Computed values

* Zr2Hf2C3N in R3m, rhombohedral, +3% uniaxial strain along [0001]: LDA atomic volume 12.3 Å³/atom